Computed values

With MACE-MPA-0 (machine-learned potential), we obtain for Al2CoFe [I4/mmm, tetragonal] an E − E(P4/mmm order, 33% unlike pairs) of 10.20 meV/atom.
With PBEsol, we obtain for CaBa2S3 [P-3m1, trigonal] (lattice parameters set to Ba2SrS3 values) an arithmetic mean of the Voigt and Reuss shear moduli of 25.44 GPa, an isotropic Young's modulus in the Voigt–Reuss–Hill (VRH) scheme of 62.83 GPa, an elastic constant C11 of 69.22 GPa, an elastic constant C12 of 22.52 GPa and an elastic constant C13 of 25.28 GPa.
With r2SCAN, we obtain for PbSbSe2I [C2/m, monoclinic] (P = 1.5 GPa) an electron effective mass of 0.28 mₑ.
With GLLB-SC, we obtain for Xe (xenon) [P6_3/mmc, hexagonal] (P = 4 GPa) a theoretical smallest valence-to-conduction band gap at the same k-point of 9.814 eV. In experiments on Xe (fcc, Fm-3m) at ambient pressure, the band gap is 9.3 eV.